First-principles data

Ti4BiN (Cmcm) by DFT-r2SCAN → volume 17 Å3/atom
In3Sb2 (P-3m1, #164) by r2SCAN+rVV10 → average Bader volume of In 27.1 Å^3, average Bader volume of Sb 35.2 Å^3
KSr2PuO6 (P21/c) by DFT-r2SCAN → distance between the nearest plutonium and oxygen atoms 1.98 angstrom, distance between the nearest strontium and oxygen atoms 2.49 angstrom, distance between the nearest potassium and oxygen atoms 2.54 angstrom
Ca3Mo2Si4O14 (C2/c, #15) by r2SCAN+U → c-axis hole effective mass 2.7 m_0